DFT results

crystal	system	theory	remark	result
polar Pca2₁ phase of Hf0.5Zr0.5O2 with 6.25 cat.% Al and 6.25 cat.% Ta	(001) epitaxial film, biaxial strain of -2%, alloy modelled by one Hf14Zr14Al2Ta2O64 SQS, spatially uniform switching via a tetragonal structure	r²SCAN+rVV10	not checked against measurements; the tetragonal structure is distorted	barrier height for polarization switching 66.1 meV per formula unit; ΔE between final and initial polarization states, E_final − E_initial, with dopants kept on their original sites 3.3 meV per formula unit; half of the polarisation reversal 2P_s along the c-axis 56.8 μC cm⁻²
wurtzite GaN with 8.33% Cr on the cation sublattice	stress-free, single Ga44Cr4N48 special quasirandom structure, collective polarization reversal through the hexagonal-BN-like intermediate	LDA	not checked against measurements	barrier height for polarization switching 411.0 meV per formula unit; ΔE between final and initial polarization states, E_final − E_initial, with dopants kept on their original sites 0.0 meV per formula unit
wurtzite GaN with 33.3% Lu on the cation sublattice	(0001) film, +1% biaxial strain, one Ga32Lu16N48 SQS, lowest-barrier unconstrained switching path found, 48 f.u.	HSE06 on r²SCAN+rVV10 geometries	not checked against measurements	barrier height for polarization switching 61.7 meV per formula unit
polar orthorhombic (Pca21) ZrO2 with In on 6.25% of the cation sites and compensating vacancies on 1.56% of the O sites	(001) film at 0% biaxial strain, one quasi-random Zr30In2O63 cell, lowest unconstrained path found for polarization reversal in 32 formula units	r2SCAN	not checked against measurements; its saddle is one of uniform reversal	barrier height for polarization switching 30.8 meV per formula unit
polar Pca2₁ phase of HfO2 with 3.12 cat.% Ba and 6.25 cat.% Ta	stress-free, one SQS (Hf29Ta2BaO64), homogeneous switching, polar layers become spacers and spacers become polar	PBEsol	not checked against measurements	barrier height for polarization switching 69.4 meV per formula unit; ΔE between final and initial polarization states, E_final − E_initial, with dopants kept on their original sites -0.1 meV per formula unit; half of the polarisation reversal 2P_s along the c-axis 53.9 μC cm⁻²
ferroelectric orthorhombic HfO2 (space group Pca21) with 1.56% of the anion sites occupied by Se	uniform P → −P switching, polar ↔ spacer layer conversion, unstressed Hf32O63Se cell	LDA	not checked against measurements	barrier height for polarization switching 116.0 meV per formula unit; ΔE between final and initial polarization states, E_final − E_initial, with dopants kept on their original sites 29.6 meV per formula unit; half of the polarisation reversal 2P_s along the c-axis 55.4 μC cm⁻²
polar Pca2₁ phase of HfO2 with 6.25 cat.% Al and 6.25 cat.% Nb	ε = -2% (biaxial), (001) film, Hf28Al2Nb2O64 SQS supercell, uniform P reversal, spacer and polar layers trading places	HSE06 on r²SCAN+rVV10 geometries	not checked against measurements	barrier height for polarization switching 82.6 meV per formula unit
polar orthorhombic (Pca21) Hf0.5Zr0.5O2 with Y on 6.25% of the cation sites and H on 3.12% of the anion sites	zero stress, one Hf15Zr15Y2O62H2 SQS supercell, coherent switching path through the t-phase	r²SCAN+rVV10	not checked against measurements	barrier height for polarization switching 57.1 meV per formula unit; ΔE between final and initial polarization states, E_final − E_initial, with dopants kept on their original sites 19.6 meV per formula unit; half of the polarisation reversal 2P_s along the c-axis 49.7 μC cm⁻²
wurtzite AlN with Mg on 8.33% of the cation sites and Si on 8.33% of the cation sites	(0001) film at +3% biaxial strain, one quasi-random Al40Mg4Si4N48 cell, lowest unconstrained path found for polarization reversal in 48 formula units	LDA	not checked against measurements	barrier height for polarization switching 71.5 meV per formula unit
silicon-doped Hf0.75Zr0.25O2 in the polar Pca2_1 phase, Si on 6.25% of cation sites	no applied stress, one quasirandom Hf23Zr7Si2O64 supercell, single-domain homogeneous reversal, Pbcm-mediated, O crossing from one side of the cation planes to the other	r2SCAN	not checked against measurements	barrier height for polarization switching 196.1 meV per formula unit; ΔE between final and initial polarization states, E_final − E_initial, with dopants kept on their original sites -0.8 meV per formula unit; half of the polarisation reversal 2P_s along the c-axis 83.9 μC cm⁻²
polar orthorhombic (Pca21) HfO2 with Be on 3.12% of the cation sites and compensating vacancies on 1.56% of the O sites	(001) film at 0% biaxial strain, one quasi-random Hf31BeO63 cell, uniform polarization reversal with oxygen crossing the cation planes, through Pbcm	r²SCAN+rVV10	not checked against measurements	barrier height for polarization switching 171.8 meV per formula unit; ΔE between final and initial polarization states, E_final − E_initial, with dopants kept on their original sites 14.8 meV per formula unit; half of the polarisation reversal 2P_s along the c-axis 70.4 μC cm⁻²
Pca2₁ Hf0.5Zr0.5O2 with 3.12% Sr on cation sites, compensated by vacancies on 1.56% of O sites	ε = +1% (biaxial), (111) film, Zr16Hf15SrO63 SQS supercell, uniform P reversal, spacer and polar layers trading places	PBEsol	not checked against measurements	barrier height for polarization switching 50.9 meV per formula unit; ΔE between final and initial polarization states, E_final − E_initial, with dopants kept on their original sites 15.5 meV per formula unit; half of the polarisation reversal 2P_s along the c-axis 48.0 μC cm⁻²
o-Hf0.5Zr0.5O2 (Pca2₁, polar)	(101) epitaxial film, biaxial strain of -1%, alloy modelled by one Hf16Zr16O64 SQS, spatially uniform switching via a tetragonal structure	HSE06 on r²SCAN+rVV10 geometries	not checked against measurements	barrier height for polarization switching 62.0 meV per formula unit
wurtzite ZnO with Be on 25% of the cation sites	(0001) film at +3% biaxial strain, one quasi-random Zn36Be12O48 cell, lowest unconstrained path found for polarization reversal in 48 formula units	r²SCAN+rVV10	not checked against measurements	barrier height for polarization switching 44.9 meV per formula unit
polar Pca2₁ phase of Hf0.5Zr0.5O2 with 6.25 cat.% Mg and 6.25 cat.% W	zero stress, one Hf14Zr14Mg2W2O64 SQS supercell, coherent switching path through the t-phase	HSE06 on r²SCAN+rVV10 geometries	not checked against measurements; the tetragonal structure is distorted	barrier height for polarization switching 37.3 meV per formula unit
polar orthorhombic (Pca21) Hf0.5Zr0.5O2 with Y on 3.12% of the cation sites and H on 1.56% of the anion sites	stress-free, one quasi-random Zr16Hf15YO63H cell, uniform polarization reversal with oxygen crossing the cation planes, through Pbcm	r²SCAN+rVV10	not checked against measurements	barrier height for polarization switching 144.6 meV per formula unit; ΔE between final and initial polarization states, E_final − E_initial, with dopants kept on their original sites 0.9 meV per formula unit; half of the polarisation reversal 2P_s along the c-axis 66.7 μC cm⁻²
polar orthorhombic (Pca21) ZrO2 with uncompensated vacancies on 1.56% of the O sites	(001) film at 0% biaxial strain, Zr32O63 cell, uniform polarization reversal with oxygen crossing the cation planes, through Pbcm	PBEsol	not checked against measurements	barrier height for polarization switching 126.0 meV per formula unit; ΔE between final and initial polarization states, E_final − E_initial, with dopants kept on their original sites 0.1 meV per formula unit; half of the polarisation reversal 2P_s along the c-axis 65.3 μC cm⁻²
polar Pca2₁ HfO2 with anion-site N at 3.12% and charge-compensating O vacancies at 1.56% of the O sites	(111) film, -2% biaxial, Hf32O61N2 cell, uniform switching via Pbcm (O across cation planes)	HSE06 on r²SCAN+rVV10 geometries	not checked against measurements	barrier height for polarization switching 193.4 meV per formula unit
polar orthorhombic (Pca21) HfO2 with La on 6.25% of the cation sites and compensating vacancies on 1.56% of the O sites	(001) film at +1% biaxial strain, one quasi-random Hf30La2O63 cell, lowest unconstrained path found for polarization reversal in 32 formula units	PBEsol	not checked against measurements	barrier height for polarization switching 32.6 meV per formula unit
polar orthorhombic (Pca21) HfO2 with Al on 6.25% of the cation sites and H on 3.12% of the anion sites	stress-free, one quasi-random Hf30Al2O62H2 cell, uniform polarization reversal through the tetragonal structure	LDA	not checked against measurements; the tetragonal structure is distorted	barrier height for polarization switching 72.4 meV per formula unit; ΔE between final and initial polarization states, E_final − E_initial, with dopants kept on their original sites 36.0 meV per formula unit; half of the polarisation reversal 2P_s along the c-axis 53.1 μC cm⁻²
polar orthorhombic (Pca21) ZrO2 with La on 6.25% of the cation sites and Nb on 6.25% of the cation sites	(001) film at -2% biaxial strain, one quasi-random Zr28La2Nb2O64 cell, uniform polarization reversal with the polar and spacer layers swapping roles	r²SCAN+rVV10	not checked against measurements	barrier height for polarization switching 30.0 meV per formula unit; ΔE between final and initial polarization states, E_final − E_initial, with dopants kept on their original sites -3.2 meV per formula unit; half of the polarisation reversal 2P_s along the c-axis 58.0 μC cm⁻²
polar orthorhombic (Pca21) Hf0.5Zr0.5O2 with Mg on 6.25% of the cation sites and Nb on 12.5% of the cation sites	stress-free, one quasi-random Hf13Zr13Nb4Mg2O64 cell, uniform polarization reversal through the tetragonal structure	PBEsol	not checked against measurements; the tetragonal structure is distorted	barrier height for polarization switching 48.8 meV per formula unit; ΔE between final and initial polarization states, E_final − E_initial, with dopants kept on their original sites -8.4 meV per formula unit; half of the polarisation reversal 2P_s along the c-axis 53.5 μC cm⁻²
Pca2₁ ZrO2 with 6.25% Ga on cation sites, compensated by vacancies on 1.56% of O sites	ε = +2% (biaxial), (111) film, Zr30Ga2O63 SQS supercell, uniform P reversal, oxygen moving across the cation planes via a Pbcm structure	LDA	not checked against measurements	barrier height for polarization switching 155.5 meV per formula unit; ΔE between final and initial polarization states, E_final − E_initial, with dopants kept on their original sites 13.1 meV per formula unit; half of the polarisation reversal 2P_s along the c-axis 79.0 μC cm⁻²
wurtzite AlN alloyed with B and La at 4.17% and 4.17% of the cation sites, respectively	fully relaxed, one Al44B2La2N48 SQS, lowest unconstrained polarization switching pathway found for 48 f.u.	HSE06 on r²SCAN+rVV10 geometries	not checked against measurements	barrier height for polarization switching 69.2 meV per formula unit
wurtzite GaN alloyed with Mg and Zr at 8.33% and 8.33% of the cation sites, respectively	biaxially strained (+2%) (0001) film, single Ga40Mg4Zr4N48 SQS, coherent polarization reversal through the layered hexagonal phase	r²SCAN+rVV10	not checked against measurements	barrier height for polarization switching 339.8 meV per formula unit; ΔE between final and initial polarization states, E_final − E_initial, with dopants kept on their original sites 1.4 meV per formula unit; half of the polarisation reversal 2P_s along the c-axis 117.3 μC cm⁻²
silicon-doped Hf0.75Zr0.25O2 in the polar Pca2_1 phase, Si on 3.12% of cation sites	fully relaxed, one Hf23Zr8SiO64 SQS, lowest unconstrained polarization switching pathway found for 32 f.u.	LDA	not checked against measurements	barrier height for polarization switching 24.4 meV per formula unit
wurtzite AlN alloyed with Mg and Hf at 16.7% and 16.7% of the cation sites, respectively	(0001) film, -3% biaxial strain, one Al32Mg8Hf8N48 SQS, lowest-barrier unconstrained switching path found, 48 f.u.	r2SCAN	not checked against measurements	barrier height for polarization switching 66.3 meV per formula unit
Sc-substituted wurtzite ZnO (cation-site fraction 12.5%) with compensating cation vacancies (cation-site fraction 6.25%)	fully relaxed, one Zn39Sc6O48 SQS, lowest unconstrained polarization switching pathway found for 48 f.u.	r²SCAN+rVV10	not checked against measurements	barrier height for polarization switching 31.7 meV per formula unit
wurtzite Al0.75Sc0.25N alloyed with Zn and Zr at 8.33% and 8.33% of the cation sites, respectively	stress-free, single Al28Sc12Zr4Zn4N48 special quasirandom structure, collective polarization reversal through the hexagonal-BN-like intermediate	HSE06 on r²SCAN+rVV10 geometries	not checked against measurements	barrier height for polarization switching 77.3 meV per formula unit
Ga-substituted wurtzite ZnO (cation-site fraction 8.33%) with compensating cation vacancies (cation-site fraction 4.17%)	stress-free, single Zn42Ga4O48 special quasirandom structure, collective polarization reversal through the hexagonal-BN-like intermediate	HSE06 on r²SCAN+rVV10 geometries	not checked against measurements	barrier height for polarization switching 105.1 meV per formula unit
polar orthorhombic (Pca21) ZrO2 with Al on 6.25% of the cation sites and H on 3.12% of the anion sites	fully relaxed, one Zr30Al2O62H2 SQS, lowest unconstrained polarization switching pathway found for 32 f.u.	PBEsol	not checked against measurements	barrier height for polarization switching 35.2 meV per formula unit
wurtzite ZnO alloyed with Na and Y at 16.7% and 16.7% of the cation sites, respectively	stress-free, single Zn32Na8Y8O48 special quasirandom structure, collective polarization reversal through the hexagonal-BN-like intermediate	LDA	not checked against measurements	barrier height for polarization switching 42.6 meV per formula unit; ΔE between final and initial polarization states, E_final − E_initial, with dopants kept on their original sites -8.2 meV per formula unit; half of the polarisation reversal 2P_s along the c-axis 66.9 μC cm⁻²